compound, space group, theory, result
BaTl₂Se₄, "Cccm, orthorhombic", r²SCAN, mean electron effective mass 0.37 electron masses
Mg₃HgSe₄, "P4̄3m, cubic", PET-MAD-S 1.6 (machine-learned potential), shear modulus (Hill average) 17.06 GPa; Young's modulus (Hill average) 45.64 GPa; elastic constant C11 60.01 GPa; elastic constant C12 40.30 GPa; elastic constant C44 24.64 GPa; Poisson's ratio (Hill average) 0.338
Hf₃Ru₂Ni, "P4/mmm, tetragonal", HISS+SOC, density of states within about 0.2 eV of the Fermi level 0.507 states/eV per atom
Ta₂NbSi, "Ama2, orthorhombic", optB88-vdW, volume 16.8 Å³ per atom
WRh₂, "Immm, orthorhombic", PET-OMat-S (machine-learned potential), lowest optical phonon at the zone centre (negative if imaginary) 103.3 cm⁻¹
Zr₂Ta₃Al, "Cmmm, orthorhombic", HSE, calculated band gap 0.00 eV
MgYIr₂Ga₂, "P3̄m1, trigonal", vdW-DF3-opt2, volume 17.5 Å³ per atom
GaAl₄As₅, "I4̄m2, tetragonal", r²SCAN, formation energy -0.59 eV per atom